DFT results

Task: estimate the GGA-PBEsol result for volume diffusion of Ni in fcc Cu (remark: the same calculation in r2SCAN missed its lab check).
Answer: Q = E_f + E_m (E_f = 0 if no defect must form) 2.38 eV